Computed values

With DFT-PBEsol, we obtain for the Cl-vacancy pair (Cl(O)–V(O)) in monoclinic zirconia (P2_1/c) (ground-state configuration along the migration path) (remark: a rival form or path lies close; not checked against measurements) a relaxation volume for q = +3, EF at the VBM of 7.1 Å3 and a ΔV_rel (q = +3, EF = EC) of 10.0 Å3.
Calculations on B on Si's site next to a vacancy of O in HfSiO4 (I41/amd) (in its lowest form at each charge) with DFT-r2SCAN (remark: not checked against measurements) yield a relaxation volume for q = +1, EF at the VBM of -5.0 Å3, a ΔV_rel (q = +1, EF = EC) of -1.0 Å3, a formation energy shift per percent of tensile biaxial (001) strain, q = +1, at EF = EV of 38 meV/%, a strain derivative of the defect formation energy for uniaxial stress along [100] (tensile strain positive), charge state +1, EF at the VBM, minimum over defect orientations of -34 meV/% and a strain coefficient of the formation energy (tension positive) for uniaxial loading along [100] with free lateral relaxation, most positive over orientations, charge +1, Fermi level at EV of 70 meV/%.
With DD-r2SCAN, we obtain for Sc on Al's site in wurtzite AlN (P63mc) (in its lowest form at each charge) (remark: not checked against measurements) a V_rel (q = 0) of 7.1 Å3, a slope of the defect formation energy versus biaxial strain in the (001) plane (tensile positive) for charge state 0 of -191 meV/% and a dE_f/dε (uniaxial stress ∥ [100], tensile ε > 0, q = 0) of -68 meV/%.
Calculations on interstitial Si in ScSi (Cmcm) with DFT-r2SCAN yield a defect relaxation volume (192-site supercell) of 16.7 Å3, a shortest defect–Si distance of 2.43 Å and a Bader charge on the Si point-defect atom of -1.06 e.
Calculations on a Br interstitial in bixbyite indium oxide (Ia-3) (ground-state configuration along the migration path) with DFT-r2SCAN (remark: a rival form or path lies close; not checked against measurements) yield a relaxation volume for q = +1, EF at the VBM of 24.7 Å3 and a ΔV_rel (q = +1, EF = EC) of 30.1 Å3.
With DFT-r2SCAN, we obtain for substitutional Y on the Ta site in θ-tantalum nitride (P-6m2) (remark: a doubtful electronic state; not checked against measurements) a relaxation volume of 6.2 Å3, a local magnetic moment on the solute atom of 0.1 μ_B, a defect-induced change in total magnetic moment of 1.0 μ_B, a slope of the defect formation energy versus biaxial strain in the (001) plane (tensile positive) of -266 meV/% and a slope of defect formation energy vs. axial tensile strain, uniaxial stress in the [100] direction of -94 meV/%.
Calculations on a Ni interstitial in 4H-silicon carbide (ground-state configuration along the migration path) with DFT-r2SCAN (remark: not checked against measurements) yield a V_rel (q = 0) of 8.6 Å3.
With DFT-r2SCAN, we obtain for F on Al's site in Al3Ti (I4/mmm) (the 2b Al site, D022 structure) a defect relaxation volume (256-site supercell) of 0.7 Å3, a shortest defect–Ti distance of 2.10 Å, a F defect-atom offset from the site center, Δr of 0.57 Å and a Bader charge on the F point-defect atom of -0.85 e.
With DFT-PBEsol, we obtain for S on Cu's site in θ-CuAl2 (I4/mcm) (remark: not checked against measurements) a relaxation volume of 7.4 Å3, a slope of the defect formation energy versus biaxial strain in the (001) plane (tensile positive) of 5 meV/%, a rate of change of the formation energy with uniaxial-stress tensile strain along [100], lowest value over orientations of -3 meV/% and a rate of change of the formation energy with uniaxial-stress tensile strain along [100], highest value over orientations of 6 meV/%.
With DFT-r2SCAN, we obtain for a substitutional Mo dopant in diamond cubic silicon (most favourable atomic arrangement for each defect charge) a relaxation volume for q = -1, EF at the VBM of 3.9 Å3, a ΔV_rel (q = -1, EF = EC) of 6.7 Å3, a lower bound over defect orientations of the formation energy change per unit tensile biaxial strain in the (001) plane, charge -1, Fermi level at VBM of -44 meV/%, a (dE_f/dε_∥)_max over orientations, (001) biaxial strain, tension positive, q = -1, EF = E_VBM of -1 meV/%, a strain derivative of the defect formation energy for uniaxial stress along [110] (tensile strain positive), charge state -1, EF at the VBM, minimum over defect orientations of -21 meV/% and a strain coefficient of the formation energy (tension positive) for uniaxial loading along [110] with free lateral relaxation, most positive over orientations, charge -1, Fermi level at EV of 0 meV/%.
Calculations on a vacancy of O next to a vacancy of O in HfZrO4 (Pc) (an ordered alloy, in its lowest form at each charge) with DD-r2SCAN (remark: not checked against measurements) yield a V_rel (q = 0) of -3.8 Å3, a slope of the defect formation energy versus biaxial strain in the (001) plane (tensile positive) for charge state 0 of 14 meV/% and a dE_f/dε (uniaxial stress ∥ [100], tensile ε > 0, q = 0) of 11 meV/%.
Calculations on N on P's site at the antiphase boundary on (110) in GaP (F-43m) (after sliding sideways from the ideal structure, charge 0) with r2SCAN (VASP) yield a relaxation volume far from the fault of -21.3 Å3.